Calculated properties

According to r2SCAN, Rb2Ti2O5 (C2/m) has a bulk modulus of 66 GPa.
According to r2SCAN, the (102) surface plane of ZrZnGe (Pnma) has a work function of 4.5 eV.
At the r2SCAN level, hexagonal Laves phase YRu2 shows a density of 9.14 g/cm³, an energy above competing phases of -125 meV/atom, a cohesive energy of 5.88 eV/atom and a states at Fermi level of 1.03 per eV per atom.
According to r2SCAN, Zn2ScGaO5 (P63/mmc) has a volume of 11 Å³ per atom.
At the r2SCAN level, Zr3Ta2Sn3 (P63/mcm) shows a volume of 21 Å³ per atom.
According to HSE06, SrLaPSe (P4/mmm) has a theoretical band gap of 0.7 eV.
According to HSE06, TlPt3O4 (Fm-3m) has a theoretical least direct gap of 2.39 eV and a theoretical band gap with spin-orbit coupling of 1.40 eV.
According to r2SCAN, CaCu2HfO4 (Pnnm) has a volume of 14 Å³ per atom.
According to r2SCAN, GeNb6O16 (P-1) has a formation energy of -2.7 eV per atom.
Measurements on MoS2 (P63/mmc) find a formation enthalpy of -276.01 kJ/mol, or -0.95355 eV/atom (298 K). At the r2SCAN+rVV10 level, molybdenite (MoS2) (P63/mmc) shows a formation energy of -1.0 eV per atom.
According to r2SCAN, the (311) surface plane of LiMg2Hf2TaN6 (Fddd) has a surface energy of 1.4 J/m².
At the r2SCAN level, NiPb (P4/nmm) shows a density of 10.49 g/cm³, an energy above competing phases of 231 meV/atom, a cohesive energy of 3.50 eV/atom and a states at Fermi level of 0.74 per eV per atom.
According to r2SCAN, CaHg2 (P6/mmm) (elements: metals) has an energy of the cheapest swap of two unlike atoms of 1.65 eV.
At the r2SCAN level, Sc3HfN (P-3m1) shows a density of 5.76 g/cm³, an energy above competing phases of 43 meV/atom, a cohesive energy of 5.49 eV/atom and a states at Fermi level of 0.64 per eV per atom.
According to r2SCAN, Zr11SnN16 (Pm) has a volume of 12 Å³ per atom.
At the r2SCAN level, Y2Ir3Al9 (Cmcm) shows a density of 7.14 g/cm³, an energy above competing phases of -140 meV/atom, a cohesive energy of 5.37 eV/atom and a states at Fermi level of 0.31 per eV per atom.
According to r2SCAN+rVV10, Hg2Cd5Zn2Te3Se6 (I-4m2) has a magnetic moment of 0.0 μB per atom.
At the r2SCAN level, BaCa3Os6Si6 (P4mm) shows a shear modulus of 40 GPa and a Young's modulus of 91 GPa.
According to r2SCAN, the (0001) surface of KLaAu2Sb2 (P63/mmc) has a surface energy of 0.3 J/m².
According to r2SCAN, ScInZr2N2 (P63/mmc) has a density of 6.64 g/cm³, a cohesive energy of 6.07 eV/atom and a states at Fermi level of 0.473 per eV per atom.
According to r2SCAN, Hf3SnC2 (P63/mmc) has a volume of 16 Å³ per atom.
At the r2SCAN level, LiMgAl4V6O16 (R-3m) shows a formation energy of -2.9 eV per atom.
According to r2SCAN, Y3ThCu8 (Pmm2) has a magnetic moment of 0.0 μB per atom.
At the r2SCAN+rVV10 level, K2SeS4 (C2) shows a theoretical least direct gap of 1.81 eV and a theoretical band gap with spin-orbit coupling of 1.79 eV.
At the r2SCAN level, La9Pt26B10 (I4mm) shows a magnetic moment of 0.0 μB per atom.
According to r2SCAN, the (221) surface of Ni3Si (Pm-3m) (no spin) has a work function of 4.8 eV.
According to r2SCAN, the (104) surface plane of ThCu2Si2 (I4/mmm) has a surface energy of 1.5 J/m².
At the HSE06 level, Mg8MoCd7Sn16As32 (P-4) shows a theoretical band gap of 0.5 eV.
At the r2SCAN level, ZnBe4S5 (Cmc21) shows a density-of-states mass of the electrons of 1.00 mₑ, a density-of-states mass of the holes of 1.66 mₑ, an electrons' least distance to the next band, among the states near their edge of 0.00 eV, an electron mass in the lightest direction of 0.36 mₑ, an electron mass in the heaviest direction of 0.87 mₑ and a distance from the electrons' edge to the other spin's of 0.00 eV.
At the r2SCAN level, the (110) surface of Mg2Ti5ReN8 (Immm) shows a surface energy of 1.3 J/m².
According to HSE06, LaTaO4 (P2/c) has a magnetic moment of 0.0 μB per atom.
At the r2SCAN0 level, Sr2CrO3 (Immm) shows a volume of 15 Å³ per atom.